With r2SCAN meta-GGA, we obtain for Ba2CuAgCd2S5 (Cm) (+0.75% isotropic strain within the (001) plane) an energy relative to the unstrained cell of 0.766 meV/atom and a mean in-plane stress, positive in tension of 0.693 GPa.
Calculations on carbon (C) (Fd-3m) (under +1.12% shear between [001] and [110]) with PET-OMAD-S (machine-learned potential) yield an energy relative to the unstrained cell of 1.141 meV/atom and a shear stress of 5.855 GPa.
Calculations on RbKPdBr4 (Pmmm) (under +1.12% shear between [001] and [100]) with r2SCAN meta-GGA yield an energy relative to the unstrained cell of 0.094 meV/atom and a shear stress of 0.075 GPa.
Calculations on low quartz (silica) (+2% isotropic strain within the (0001) plane) with r2SCAN meta-GGA yield an energy relative to the unstrained cell of 2.706 meV/atom and a mean in-plane stress, positive in tension of 1.665 GPa.
With r2SCAN meta-GGA, we obtain for CaY2SnO6 (R3) (+4.5% biaxial strain in (10-10), no Poisson relaxation) an energy relative to the unstrained cell of 48.24 meV/atom and a mean in-plane stress, positive in tension of 11.25 GPa.
Calculations on Sb4Se3 (R-3m) (+1% [1-100] uniaxial strain) with HSE06+D3(BJ) yield an energy relative to the unstrained cell of 0.553 meV/atom and a uniaxial stress, positive in tension of 0.676 GPa.
Calculations on TaVIr2O8 (Immm) (+0.5% isotropic strain within the (001) plane) with PET-OMat-S (machine-learned potential) yield an energy relative to the unstrained cell of 0.961 meV/atom and a mean in-plane stress, positive in tension of 2.712 GPa.
With PET-OMat-S (machine-learned potential), we obtain for ordered Mg0.4Cd0.2Zn0.4Se (R3m) (+0.5% isotropic strain within the (0001) plane) an energy relative to the unstrained cell of 0.362 meV/atom and a mean in-plane stress, positive in tension of 0.445 GPa.
Calculations on Na2YBiTe4 (P2/m) (+2% biaxial strain in (100), no Poisson relaxation) with PET-OMAD-S+D3(BJ) (machine-learned potential) yield an energy relative to the unstrained cell of 5.176 meV/atom and a mean in-plane stress, positive in tension of 1.331 GPa.
Calculations on stannite-type silver zinc tin sulfide (+1.5% isotropic strain within the (001) plane) with WC yield an energy relative to the unstrained cell of 1.620 meV/atom and a mean in-plane stress, positive in tension of 0.755 GPa.
With rev-vdW-DF2, we obtain for ordered Sr0.5Ca0.5I2 (P2/m) (+2% isotropic strain within the (100) plane) an energy relative to the unstrained cell of 3.090 meV/atom and a mean in-plane stress, positive in tension of 0.562 GPa.
With OFR2, we obtain for strontium peroxide (SrO2) (Cmcm) (-1% isotropic strain within the (001) plane) an energy relative to the unstrained cell of 1.860 meV/atom and a mean in-plane stress, positive in tension of -1.523 GPa.
Calculations on zinc-blende ZnS (F-43m) (+2% biaxial strain in the (110) plane, other dimensions held) with Stillinger-Weber (force field) yield an energy relative to the unstrained cell of 7.566 meV/atom and a mean in-plane stress, positive in tension of 2.924 GPa.
Calculations on ordered In0.8Ga0.2Sb (Imm2) (-2.4% isotropic strain within the (001) plane) with PET-OMAD-S (machine-learned potential) yield an energy relative to the unstrained cell of 7.090 meV/atom and a mean in-plane stress, positive in tension of -1.404 GPa.
Calculations on ordered Hg0.5Cd0.5Se0.75Te0.25 (Pm) (-0.75% isotropic strain within the (100) plane) with r2SCAN meta-GGA yield an energy relative to the unstrained cell of 0.846 meV/atom and a mean in-plane stress, positive in tension of -0.589 GPa.
With optPBE-vdW, we obtain for cubic antiperovskite Ca3SnO (+1.5% isotropic strain within the (110) plane) an energy relative to the unstrained cell of 3.798 meV/atom and a mean in-plane stress, positive in tension of 1.886 GPa.